Calculated properties

Compound & Space group & Case & Method & Remark & Result \\
\hline
Mo(NH$_{3}$)(CO)$_{2}$* → Mo(NH$_{3}$)(CO)* + CO* on the Mo/N-terminated β-Mo$_{2}$N(001) surface & - & - & RPBE//rev-vdW-DF2 & the surface itself rearranges; no saddle, as the path falls straight to the products & energy of the proposed path's top above the adsorbed reactant 0.93 eV \\
the aqueous cleavage of the Si-O bond of Si(OSiH3)3-OSiH3 (a cluster model of SiO2) by HF & - & 3 further explicit waters, etchant at 1 mol/L, associative path & LC-ωPBE-D3(BJ)/SMD//B3LYP-D4 & this method missed its lab check; in ωB97M-V/SMD it lies below a neighboring minimum, so is no barrier from that side & Gibbs energy of the second transition state relative to the separated reactants (H transfer, 25 °C) 52.7 kJ/mol; Gibbs energy of the third transition state relative to the separated reactants (Si-O breaks, 25 °C) 56.2 kJ/mol \\
amorphous indium gallium oxide with an atomic In:Ga ratio of 2:1 & - & In atom (bonded to 6 O; 3.89 Å from the defect) at an O vacancy holding one H (charge -1; as H on metal; the missing O was bonded to 2 In and 1 Ga; nearest metals In at 1.8 Å, In at 2.2 Å, Ga at 2.9 Å, Ga at 3.2 Å and Ga at 3.2 Å) & HSE06 on r²SCAN geometries & such values missed their lab check, which had only other elements; a learned potential made the glass; it may ionize in a larger cell; metals trap two of the electrons, and in HSE06 such forms are almost never as stable as charge +1; the sign means little, as η is near 1 & quadrupole coupling C_Q of ¹¹⁵In 48 MHz \\
ordinary bond between two As atoms in the near-interface region of Al$_{2}$O$_{3}$ on (001)-oriented, As-terminated GaAs & - & 1.0 Å into the GaAs from interface 1, the upper As-terminated (001) face of GaAs against Al2O3, total charge 0, reaction: As-As + H2 → As-H + H-As & r2SCAN & one path at one site in one model; only H's modes are counted, with one too many at the saddle; not checked against measurements & zero-point correction to the forward barrier (with hydrogen) -0.049 eV; zero-point correction to the forward barrier (with deuterium) -0.035 eV; zero-point correction to the reverse barrier (with hydrogen) -0.032 eV; zero-point correction to the reverse barrier (with deuterium) -0.022 eV; zero-point correction to the reaction energy (with hydrogen) -0.017 eV; zero-point correction to the reaction energy (with deuterium) -0.012 eV \\
amorphous HfO$_{2}$ with 6.7×10¹⁴ OH/cm² & - & reaction O-H* + Ru(EtCp)2 → O-Ru(EtCp)* + EtCpH (Ru(EtCp)2 = bis(ethylcyclopentadienyl)ruthenium) at a full inhibitor layer of bis(dimethylamino)dimethylsilane (bound by SiMe2(NMe2)2 + H* → SiC4H12N* + C2H7N; 1.7 per nm²), 1.19 nm² surface unit cell, gas-phase pressure of 10 Pa & transition-state theory on ωB97M-V//r²SCAN+rVV10 & not checked against measurements; a surface atom is drawn up, over an unknown barrier; an unconfirmed saddle; one patch of a glass that a learned potential made; the separated products may be too high; with estimated vibrations & log10 of the net rate per site in s⁻¹, ignoring competing reactions (150 °C) -42.1; log10 of the net rate per site in s⁻¹, ignoring competing reactions (250 °C) -34.4; log10 of the net rate per site in s⁻¹, ignoring competing reactions (350 °C) -29.2 \\
amorphous Al$_{2}$O$_{3}$ with 7.2×10¹⁴ OH/cm² & - & reaction O-H* + SiH3Cl → O-SiH2Cl* + H2, 1.11 nm² surface unit cell, gas-phase pressure of 10 Pa & transition-state theory on ωB97M-V//r²SCAN+rVV10 & r2SCAN+rVV10 missed its lab check on sticking probabilities; a higher saddle may lie on the way; includes a surface proton's move; one patch of a glass that a learned potential made; other bonds change too; the slab has a lower form; with estimated vibrations & log10 of the rate constant of the reaction from the adsorbed state in s⁻¹ (250 °C) 0.8 \\
one W atom on suspended single-layer 1T-SnS$_{2}$ with a closest-spaced pair of V_S, one per face & - & as adsorbed, periodic sheet model with 46 atoms & r²SCAN+rVV10 & - & highest filled level relative to the vacuum (on the atom's side) -5.93 eV; lowest empty level relative to the vacuum (on the atom's side) -5.16 eV \\
Pt(111)/wz-Al$_{0.67}$Sc$_{0.33}$N(0001)/Pt(111) heterostructure under short-circuit conditions & - & 8 cation planes thick, ordered alloy with zigzag chains of the rarer cation, fcc Pt strained to fit the film, abrupt single-domain model, with 1/3 H added for each outermost cation at its top interface, polarized away from the top interface, planes counted from the interface that the polarization points away from & r²SCAN+rVV10 & not checked against measurements & mean cation Bader charge in cation plane 1 2.23 e; mean cation Bader charge in cation plane 2 2.24 e; mean cation Bader charge in cation plane 3 2.23 e; mean cation Bader charge in cation plane 4 2.23 e; mean cation Bader charge in cation plane 5 2.23 e; mean cation Bader charge in cation plane 6 2.23 e \\
Si0.5Ge0.5(100)-(2×1), with one Cl on each dimer atom & - & etch step (*Si)GeCl3 + *Si-Cl → *Si-*Si + GeCl4(g), where the two that stay were already bonded before the step (GeCl4 leaving, with a neighbour's Cl; once the site has reacted with 2 Cl2), at a site where one Ge atom starts bonded to Cl at 2.17, Cl at 2.17, Cl at 2.17, Si at 2.52 Å, 1.22 nm² cell & RPBE//r²SCAN+rVV10 & r2SCAN+rVV10 missed its lab check on desorption; includes the strain of a crowded layer; one random arrangement of the alloy & reaction energy (to the separated products) -1.84 eV; desorption energy of the gaseous product -0.22 eV \\
clean GaN(10$\bar{1}$0) & - & Cl atom (in Cl2MoO2; bonded to Mo) of reacted MoO2Cl2 (split into ClMoO2 (on Ga and N) and Cl (on Ga)), adsorbed at a surface density of 1.01 × 10¹⁴ per cm² & r²SCAN+rVV10 & other products may be lower & bond length Cl-Mo 2.26 Å; height above the adsorbate-free surface's top heavy atom 3.4 Å \\
sulfur–xenon neutral-atom pair in isolation & - & most stable electronic state found within the spin-unrestricted approach & scalar-relativistic r²SCAN & - & expectation value of S² (1.2 Å apart) 0.00; expectation value of S² (1.3 Å apart) 0.00; expectation value of S² (1.4 Å apart) 0.00; expectation value of S² (1.5 Å apart) 0.00; expectation value of S² (1.6 Å apart) 0.00; expectation value of S² (1.8 Å apart) 0.00 \\
cubic elemental potassium & Fm$\bar{3}$m & r2SCAN-optimized geometry & LAK + Boltzmann transport with a constant mean free path & not checked against measurements & transverse orbital magnetoresistance Δρ/ρ (averaged over three axes, with field times mean free path at 100 T nm) 0.00 %; transverse orbital magnetoresistance Δρ/ρ (averaged over three axes, with field times mean free path at 1000 T nm) 0.001 %; longitudinal orbital magnetoresistance Δρ/ρ (averaged over three axes, with field times mean free path at 100 T nm) 0.00 %; longitudinal orbital magnetoresistance Δρ/ρ (averaged over three axes, with field times mean free path at 1000 T nm) 0.00 % \\
gaseous SO2Cl2 & - & name: sulfuryl chloride & ωB97X-D3(BJ) & - & Hirshfeld charge on the S atom 0.50 e; Hirshfeld charge on each O atom -0.26 e; Hirshfeld charge on each Cl atom 0.01 e \\
dissociative electron ionisation of an isolated TiOF$_{2}$ molecule into TiF$_{2}$⁺, atomic oxygen and 2 outgoing electrons & - & - & r²SCAN-D4//ωB97X-D3(BJ) & not checked against measurements & thermochemical threshold energy at 0 K 14.83 eV \\
I transfer from adsorbed SiFI$_{2}$ to the Si/Ti-terminated C54-TiSi$_{2}$(131) surface (unit cell with a < b < c) to give SiFI* and I* & - & - & r²SCAN+rVV10//rev-vdW-DF2 & not checked against measurements & reaction energy (each species adsorbed separately) -0.94 eV \\
Ru(0001) (clean surface) & - & reaction Si(nPr)Cl3 → SiC3H7Cl* + Cl* + Cl* (in which further bonds part too; Si(nPr)Cl3 = trichloro(propyl)silane), supercell area of 1.01 nm² & RPBE//r²SCAN+rVV10 & r2SCAN+rVV10 missed its lab check on barriers & activation barrier (from the adsorbed state) 0.63 eV; transition-state energy (relative to the separated reactants) 1.38 eV \\
surface step Co(PF$_{3}$)(ads) → Co(ads) + PF$_{3}$(ads) on CoSi$_{2}$(111) with Si termination & - & - & harmonic transition-state theory on rev-vdW-DF2 & this method missed its lab check on barriers; the barrier may be too low, as DFT didn't follow the whole path & log10 of the forward rate constant in s⁻¹ (200 °C) -5.0; log10 of the forward rate constant in s⁻¹ (300 °C) -1.8; log10 of the forward rate constant in s⁻¹ (400 °C) 0.4; log10 of the backward rate constant in s⁻¹ (300 °C, per site at unit coverages) 3.3 \\
SrTiO3 & Pm-3m & cubic perovskite structure, in shear on (110) along [001], other stresses relaxed & r2SCAN & in r2SCAN the structure is unstable, or nearly so, even before it's strained & strain normal to the plane (at 1.4% shear strain) 0.0 %; strain normal to the plane (at 3.5% shear strain) 0.0 %; strain normal to the plane (at 7% shear strain) 0.2 %; strain normal to the plane (at 10.5% shear strain) 0.4 %; strain normal to the plane (at 14% shear strain) 0.8 %; strain normal to the plane (at 17.5% shear strain) 1.3 % \\
β-LiAl & Fd-3m & (110) top surface, current along [1-10], single crystal with fully diffuse surfaces & r²SCAN + a Boltzmann size-effect model & not checked against measurements; its bulk resistivity comes from a calculation that missed its lab check & thin-film resistivity at 295 K (5 nm thick) 77.4 μΩ cm; thin-film resistivity at 295 K (10 nm thick) 58.8 μΩ cm; thin-film resistivity at 295 K (20 nm thick) 48.7 μΩ cm \\
zinc-blende gallium monophosphide & - & point defect Sb$_\text{P}$, electrically neutral, 1x10^20 defects/cc & PBEsol (partly with r²SCAN force constants) + T-matrix and Boltzmann transport & the same calculation in r2SCAN missed its lab check & reduction of the lattice thermal conductivity at 300 K 60 %; added thermal resistivity at 300 K 15 m K/kW \\
bulk Si (Fd-3m) containing Ga_Si defects at a site fraction of 1.85% (9.2×10²⁰ cm⁻³) & - & periodic neutral impurities, r2SCAN lattice of the undoped host, spin-orbit coupling neglected & HSE06 on r²SCAN geometries & not checked against measurements & band velocity relative to the undoped band's (corrected for the array's band folding, at the Fermi surface) 1; spectral weight kept by the unfolded band (at the Fermi surface) 87 %; share of the band on Ga (at the Fermi surface) 8.4 %; share of the band on the replaced atom before doping (at the Fermi surface) 1.9 % \\
Si(100)-(2×1) with H-Si-Si-H surface dimers (one H per dimer atom) & - & reaction Si-H* + Ru(chd)(CO)3 → Si-Ru(CO)3(chd·H)* (Ru(chd)(CO)3 = tricarbonyl(1,3-cyclohexadiene)ruthenium), supercell area of 1.18 nm² & HSE06-D3(BJ)//r²SCAN+rVV10 & not checked against measurements & reaction energy (from the separated reactants to the adsorbed products) -0.40 eV \\
the gas-phase reaction Al(CH3)F2 → Al(CH3)F + F & - & - & a collision-limit estimate on ωB97M(2)//PBE0-D3(BJ) with Lindemann falloff & not checked against measurements & log10 of an upper bound on the rate constant in s⁻¹ (300 °C, in 100 Pa of N2) -42.5 \\
a-InGaZnO$_{4}$ at a low density of 4.75 g/cm³ & - & O atom (bonded to 1 In, 1 Ga and 1 Zn at 1.79 to 2.11 Å), no defects, quench #5 & r²SCAN with semicore states & such values missed their lab check; a learned potential made the glass & quadrupole coupling C_Q of ¹⁷O 5.24 MHz \\
Ir(111) slab with a p(2×2) array of O adatoms in threefold fcc positions (¼ monolayer) & - & Cl atom (bonded to H, and to Ir of the surface; donating an H bond to O) of intact adsorbed HCl, adsorbed at a surface density of 0.98 × 10¹⁴ per cm² & r²SCAN+rVV10 & at best metastable, as a reacted form is lower & bond length Cl-H 1.31 Å; bond length Cl-Ir (to the surface) 2.54 Å; hydrogen-bond length from H to its acceptor (donated to O) 2.00 Å; height above the adsorbate-free surface's top heavy atom 1.3 Å \\
(101)-oriented α-cristobalite SiO$_{2}$ with a single-silanol surface concentration of 4.9 × 10¹⁴ cm⁻² & - & N atom (in C6H19AlHfN3O2; bonded to 2 C and Hf; one of 3 alike) of the adsorbed product of the step Al-O-H* + Hf(NMe2)4 → Al-O-Hf(NMe2)3* + HNMe2 (earlier: AlMe3 monomer binds at O-H and loses Me as CH4, then H2O replaces the grafted group's Me with OH, releasing CH4 (twice)), adsorbed at a surface density of 0.61 × 10¹⁴ per cm² & r²SCAN on r²SCAN+rVV10 geometries & the product may have lower forms & Bader charge of N (ground state) -1.32 e; Bader charge of N (with the core hole, counting its charge) -1.20 e; adsorbate's gain of Bader electrons with the core hole (which overstates the charge transfer) 0.07; range of the initial-state N 1s shifts over the like atoms (highest less lowest) 0.35 eV \\
NiAl & Pm-3m & in shear on (110) along [1-11], other stresses relaxed & r2SCAN & - & strain normal to the plane (at 33.9% shear strain) 4.1 %; strain normal to the plane (at 35% shear strain) 4.2 %; strain normal to the plane (at 36.8% shear strain) 4.5 %; strain normal to the plane (at 38.5% shear strain) 4.7 % \\
cubic platinum & Fm$\bar{3}$m & kink in the close-packed A ledge with a square microfacet on the (111) surface plane, high-index (15 13 23) surface, non-reconstructed, kink separation 12.5 Å, terraces 9.1 Å across, 11-coordinate Pt site (bond cutoff 3.32 Å) & PBEsol & - & outward displacement from the bulk site (normal to the vicinal surface) 0.12 Å; mean change in its bond lengths from the bulk 0.4 %; centre of its occupied d states (relative to the Fermi level) -3.08 eV \\
bare 4H-SiC(11-20) & - & recoil ejection of C from the surface, single trajectory, topmost C bonded to 3 Si atoms of the slab and given 10.97 eV of kinetic energy along the outward normal, 1.07 nm² supercell, T = 0 K & r²SCAN molecular dynamics & - & gain in potential energy (at 55.41 fs) 9.27 eV \\
Ga$_{2}$O$_{3}$ in the amorphous phase & - & O atom (bonded to 3 Ga; 2.98 Å from the defect) at interstitial H (charge +1; as a hydroxyl; nearest metals Ga at 2.5 Å, Ga at 2.6 Å, Ga at 2.9 Å, Ga at 3.0 Å and Ga at 3.3 Å) & r2SCAN & not checked against measurements; a learned potential made the glass; without the cell's charged background, about 0.2 eV higher per unit of positive charge; with the core hole its sign may differ & initial-state O 1s binding-energy shift (relative to its element's mean in the defect-free film) -0.08 eV; initial-state O 1s binding-energy shift (relative to the same atom without the defect) 0.39 eV \\
peroxide-type STH defect (q = +2) in a-InGaZnO (In/Ga/Zn = 5/1/3) & - & on atoms within a few Å of an O site at the top of the valence band, originally bonded to Zn at 1.98 Å, Ga at 1.99 Å, Zn at 2.16 Å, In at 2.16 Å & HSE06 (relaxed in HSE06) & a learned potential made the glass; not checked against measurements, and a related check on crystals missed; one site in one model & effective correlation energy U -0.74 eV \\
Mg-substituted polar orthorhombic Hf$_{0.5}$Zr$_{0.5}$O$_{2}$ with Mg on 3.12% of cation sites and 1.56% of the O sites vacant to compensate it & - & (111)-oriented film at -2% biaxial strain, single Zr$_{16}$Hf$_{15}$MgO$_{63}$ special quasirandom structure & LDA & not checked against measurements & calculated band gap (counting any defect levels) 3.67 eV \\